Within PBEsol + Boltzmann transport, fcc Rh(111) roughened by a compact island of about half a monolayer of its own atoms (surface unit cell of area 100 Å²) (remark: the same calculation in r2SCAN missed its lab check) is found to have a diffuseness 1 - p of electron scattering (share of drift momentum lost, 0 if specular) of 0.868 and an added resistivity times thickness per surface of a thick film of 4.53 μΩ cm nm.

Within PBEsol + Boltzmann transport, face-centered cubic Cu(100) with one adsorbed N atom in each surface cell (surface unit cell of area 102 Å²) (remark: the same calculation in r2SCAN missed its lab check) is found to have a diffuseness 1 - p of electron scattering (share of drift momentum lost, 0 if specular) of 0.601, an added resistivity times thickness per surface of a thick film of 6.89 μΩ cm nm, a diffuse-scattering cross-section per defect of 60.8 Å² and a rise in resistivity times thickness over the clean surface's, scaled to one defect per nm² of 6.97 μΩ cm nm.

Within PBEsol + Boltzmann transport, fcc Ir(100) roughened by a compact island of about half a monolayer of its own atoms (118 Å² surface cell) (remark: the same calculation in r2SCAN missed its lab check) is found to have a diffuseness 1 - p of electron scattering (share of drift momentum lost, 0 if specular) of 0.781 and an added resistivity times thickness per surface of a thick film of 5.73 μΩ cm nm.

ruthenium (10-11) surface (hcp) with one carbon adatom in each surface cell (termination with d₁₂ = 0.34 Å as cut, surface area per cell 105 Å²) was studied in r²SCAN + Boltzmann transport (remark: this method missed its lab check), where its diffuseness 1 - p of electron scattering (share of drift momentum lost, 0 if specular) equals 0.636, its added resistivity times thickness per surface of a thick film (averaged over current directions) equals 5.74 μΩ cm nm, its added resistivity times thickness per surface of a thick film (current along [1-210]) equals 5.40 μΩ cm nm, its added resistivity times thickness per surface of a thick film (current along [10-1-2]) equals 6.07 μΩ cm nm, its diffuse-scattering cross-section per defect equals 12.0 Å² and its rise in resistivity times thickness over the clean surface's, scaled to one defect per nm² equals 1.08 μΩ cm nm.

Within LAK + Boltzmann transport, CsCl-structured NiAl(110) with 1 Si adatom/cell (surface unit cell of area 93 Å²) (remark: the same calculation in r2SCAN missed its lab check on pure metals) is found to have a diffuseness 1 - p of electron scattering (share of drift momentum lost, 0 if specular) of 0.574, an added resistivity times thickness per surface of a thick film (averaged over current directions) of 7.99 μΩ cm nm, an added resistivity times thickness per surface of a thick film (current along [001]) of 5.52 μΩ cm nm, an added resistivity times thickness per surface of a thick film (current along [1-10]) of 10.47 μΩ cm nm, a diffuse-scattering cross-section per defect of 32.3 Å² and a rise in resistivity times thickness over the clean surface's, scaled to one defect per nm² of 4.49 μΩ cm nm.

Al-terminated θ-CuAl2(110) with one adsorbed Al atom per cell (cut with its top layer 1.35 Å above the next (Al) layer, termination variant 1, 163 Å² surface cell) was studied in PBEsol + Boltzmann transport (remark: the same calculation in r2SCAN missed its lab check on pure metals), where its diffuseness 1 - p of electron scattering (share of drift momentum lost, 0 if specular) equals 0.460, its added resistivity times thickness per surface of a thick film (averaged over current directions) equals 5.74 μΩ cm nm, its added resistivity times thickness per surface of a thick film (current along [001]) equals 4.96 μΩ cm nm, its added resistivity times thickness per surface of a thick film (current along [1-10]) equals 6.54 μΩ cm nm, its diffuse-scattering cross-section per defect equals 13.7 Å² and its rise in resistivity times thickness over the clean surface's, scaled to one defect per nm² equals 1.71 μΩ cm nm.

Si-terminated C54 TiSi2(010) with one adsorbed N atom per cell (cut with its top layer 0.72 Å above the next (Ti) layer, 163 Å² surface cell, with a the shortest axis and c the longest) was studied in LAK + Boltzmann transport (remark: the same calculation in r2SCAN missed its lab check on pure metals; the bare face reconstructs in this cell), where its diffuseness 1 - p of electron scattering (share of drift momentum lost, 0 if specular) equals 0.663, its added resistivity times thickness per surface of a thick film (averaged over current directions) equals 12.85 μΩ cm nm, its added resistivity times thickness per surface of a thick film (current along [100]) equals 10.82 μΩ cm nm, its added resistivity times thickness per surface of a thick film (current along [001]) equals 14.99 μΩ cm nm, its diffuse-scattering cross-section per defect equals 35.4 Å² and its rise in resistivity times thickness over the clean surface's, scaled to one defect per nm² equals 6.86 μΩ cm nm.

Within PBEsol + Boltzmann transport, (110) surface of CsCl-type RhAl after random deposition of 4.0 Cl atoms per nm² and annealing (averaged over 2 configurations, surface cell area 100 Å²) (remark: the same calculation in r2SCAN missed its lab check on pure metals; a wider cell would probably scatter more) is found to have a diffuseness 1 - p of electron scattering (share of drift momentum lost, 0 if specular) of 0.381, an added resistivity times thickness per surface of a thick film (averaged over current directions) of 10.54 μΩ cm nm, an added resistivity times thickness per surface of a thick film (current along [001]) of 12.75 μΩ cm nm and an added resistivity times thickness per surface of a thick film (current along [1-10]) of 8.30 μΩ cm nm.

Si-terminated fluorite CoSi2(111) roughened by a half-monolayer strip of its own atoms between two straight steps (cut with its top layer 0.77 Å above the next (Co) layer, steps about 13.0 Å apart, 98 Å² surface cell) was studied in LAK + Boltzmann transport (remark: the same calculation in r2SCAN missed its lab check on pure metals), where its diffuseness 1 - p of electron scattering (share of drift momentum lost, 0 if specular) equals 0.543, its added resistivity times thickness per surface of a thick film (averaged over current directions) equals 10.35 μΩ cm nm, its added resistivity times thickness per surface of a thick film (current along [10-1], parallel to the steps) equals 5.07 μΩ cm nm and its added resistivity times thickness per surface of a thick film (current along [1-21], across the steps) equals 15.61 μΩ cm nm.

Within LAK + Boltzmann transport, bcc-W(100) + 1 S adatom/cell (surface unit cell of area 161 Å²) (remark: the same calculation in r2SCAN missed its lab check; the bare face reconstructs in this cell) is found to have a diffuseness 1 - p of electron scattering (share of drift momentum lost, 0 if specular) of 0.555, an added resistivity times thickness per surface of a thick film of 12.73 μΩ cm nm, a diffuse-scattering cross-section per defect of 31.2 Å² and a rise in resistivity times thickness over the clean surface's, scaled to one defect per nm² of 7.15 μΩ cm nm.

the rough (110) surface of CsCl-type ScAl with 0.5 ML of self-adatoms on random lattice sites (averaged over 2 configurations, surface cell area 128 Å²) was studied in PBEsol + Boltzmann transport (remark: the same calculation in r2SCAN missed its lab check on pure metals; the bare face reconstructs in this cell), where its diffuseness 1 - p of electron scattering (share of drift momentum lost, 0 if specular) equals 0.566, its added resistivity times thickness per surface of a thick film (averaged over current directions) equals 21.50 μΩ cm nm, its added resistivity times thickness per surface of a thick film (current along [001]) equals 23.20 μΩ cm nm and its added resistivity times thickness per surface of a thick film (current along [1-10]) equals 19.91 μΩ cm nm.

Within LAK + Boltzmann transport, D513 Cu2Al3(11-20) with a flat, clean surface (surface unit cell of area 142 Å²) (remark: the same calculation in r2SCAN missed its lab check on pure metals) is found to have a diffuseness 1 - p of electron scattering (share of drift momentum lost, 0 if specular) of 0.323, an added resistivity times thickness per surface of a thick film (averaged over current directions) of 9.20 μΩ cm nm, an added resistivity times thickness per surface of a thick film (current along [0001]) of 12.30 μΩ cm nm, an added resistivity times thickness per surface of a thick film (current along [1-100]) of 6.05 μΩ cm nm, a diffuseness 1 - p of electron scattering (share of drift momentum lost, 0 if specular) (before relaxation) of 0.294 and an added resistivity times thickness per surface of a thick film (if it were fully diffuse) of 28.44 μΩ cm nm.